First-principles data

| formula | space group | theory | result |
|---|---|---|---|
| CoSbSe | P213 | r²SCAN | atomic volume 18 Å3/atom |
| Tl4GeSiSe6 | P1 | r2SCAN+rVV10 | formation enthalpy -0.5 eV/atom |
| Zr5Ge3B | P63/mcm | r²SCAN | zirconium 4d density of states at the Fermi energy per eV per zirconium atom 0.80; germanium 4s density of states at the Fermi energy per eV per germanium atom 0.004; germanium 4p density of states at the Fermi energy per eV per germanium atom 0.13; boron 2p density of states at the Fermi energy per eV per boron atom 0.27 |
| MgNi6Si4 | P-6m2 | r²SCAN | optical absorption per unit volume of a small spherical particle in water between 400 and 700 nm 16 μm²/μm³; optical absorption per unit volume of a small spherical particle in water between 700 and 1350 nm 6.8 μm²/μm³ |
| LaPd3Ga2 | P6/mmm | r²SCAN | absorptive part of the interband relative permittivity at 0.5 eV 38; absorptive part of the interband relative permittivity at 0.75 eV 26; absorptive part of the interband relative permittivity at 1 eV 22; absorptive part of the interband relative permittivity at 1.25 eV 24; absorptive part of the interband relative permittivity at 1.5 eV 22; absorptive part of the interband relative permittivity at 2 eV 14 |
| green phase BaTm2CuO5 | - | r2SCAN+U | NN Cu–O separation 1.97 Å; NN Tm–O separation 2.22 Å; NN Ba–O separation 2.61 Å |
| Co2Ga5 | P63/mmc | r²SCAN | NN Co–Ga separation 2.35 Å |
| LaHfCu10 | Pmmm | r²SCAN | absolute value of eQV_zz/h at the hafnium nucleus 1409 MHz; highest Hf NQR frequency 297 MHz |
| Y4NSe2S | P2/m | r²SCAN | width of the energy range where the principal components of Re ε differ in sign 0.00 eV; mean ε2 over 800–2500 nm (interband only, no Drude term) 20 |
| Rb2KBi | P63/mmc | r2SCAN+rVV10 | n(Bi 6p) per atom summed over filled states 4.7; barycentre of the filled part of the Bi 6p band referenced to the valence band edge Ev -0.34 eV |
| BaCe2Si2S8 | Cc | r2SCAN+rVV10 | principal EFG component Vzz at the Ba site 6.27 ×10²¹ V/m²; asymmetry parameter η of the Ba EFG tensor 0.39; absolute value of eQV_zz/h at the barium nucleus 35.8 MHz; highest Ba NQR frequency 18.3 MHz |
| Ga2SnS4 | Cccm | r²SCAN | NN Ga–S separation 2.27 Å; NN Sn–S separation 3.05 Å |
| CuMn(PO4)2 | P1 | r2SCAN+U | formation energy relative to the convex hull 70 meV atom⁻¹; mass density 3.74 g/cm^3 |
| YMgAg | P-62m | r²SCAN | plasma frequency 3.86 eV; root mean square (RMS) electron velocity on the Fermi surface 4.12 ×10⁵ m/s; λ × ρ0 15.2 ×10⁻¹⁶ Ω m²; smallest principal plasma frequency 3.34 eV; plasma frequency along the direction where it is highest 4.72 eV; electrical resistivity times electron mean free path (ρ·λ) for transport along the best axis 9.30 ×10⁻¹⁶ Ω m² |
| Ba2TiO3(TeO3) | R3 | r²SCAN | mean Ba Bader volume 23.1 Å³; mean Ti Bader volume 7.4 Å³; mean Te Bader volume 13.9 Å³; mean O Bader volume 14.1 Å³ |
| Rb4Ga2S5 | P-1 | r2SCAN+rVV10 shifted to the HSE06 gap | direct absorption edge (α = 1 μm⁻¹) 4.02 eV; calculated optical absorption onset relative to Eg 0.24 eV; direct absorption edge (α = 10 μm⁻¹) 4.47 eV; direct contribution to the absorption coefficient at 589 nm 0.00 per μm; photovoltaic efficiency limit of a 0.5 μm film from direct optical transitions 0.1 % |
| Ni3Cu4Zn | C2/m | r²SCAN | worst-axis ρ0λ 15.0 ×10⁻¹⁶ Ω m² |
| Ta2NiRh | P4mm | r²SCAN | mean ε2 over 800–2500 nm (interband only, no Drude term) 45 |
| CoMnFeO4 | P4122 | r2SCAN+U | pressure derivative of the band gap -9.9 meV/GPa; calculated change in band gap per unit volumetric strain 1.72 eV; calculated volume deformation potential of the minimum direct band gap 1.32 eV; log-log slope of magnetic moment versus volume 0.15; bulk modulus B 173 GPa |
| Sr2Rh3CuBi4 | P-4m2 | r2SCAN+rVV10 | n(Rh 4d) per atom summed over filled states 8.6; Rh 4d-band center vs. EF (occupied states) -2.11 eV; n(Cu 3d) per atom summed over filled states 9.8; Cu 3d-band center vs. EF (occupied states) -3.04 eV; n(Bi 6s) per atom summed over filled states 1.7; Bi 6s-band center vs. EF (occupied states) -11.39 eV |
| La2Rh2PtSi3 | Amm2 | r²SCAN | atomic volume 19 Å3/atom |
| Hg2BrCl | I4mm | r2SCAN+rVV10 | calculated smallest same-k valence-to-conduction gap with SOC 3.18 eV |
| CuPd2PtO6 | Cmmm | r2SCAN+U | real permittivity ε′ at 633 nm 12; ε″(633 nm) 10 |
| Y4Rh3Bi8 | P-4m2 | r2SCAN+rVV10 | n(Y 4d) per atom summed over filled states 2.0; Y 4d-band center vs. EF (occupied states) -2.45 eV; n(Rh 4d) per atom summed over filled states 8.5; Rh 4d-band center vs. EF (occupied states) -2.55 eV; n(Bi 6s) per atom summed over filled states 1.7; Bi 6s-band center vs. EF (occupied states) -11.13 eV |